When adsorbed SiH3SiH2SiH2 on CoSi(100) (mixed Co/Si termination, CO precoverage 3.4 nm⁻²) (slab area 1.17 × 10⁻¹⁴ cm² per cell) is calculated with rev-vdW-DF2 (remark: this method missed its lab check on clean surfaces; an adsorbate has partly split), the energy of formation from SiH4(g) and H2(g) is -2.76 eV.
When gaseous MnCp(CO)(PF3) (name: carbonyl(cyclopentadienyl)(trifluorophosphine)manganese) is calculated with ωB97X-D3(BJ) (remark: a ground state's spin is unsure), the ZPE is 2.843 eV.